At the HSE06+D4 level, Ga2In3As5 [R3m] shows a computed smallest direct gap of 0.398 eV.